First-principles data

formula & symmetry & functional & net moment [μB per atom] \\
\hline
MnZnTe$_2$ & No. 115 & PBE & 0.0 \\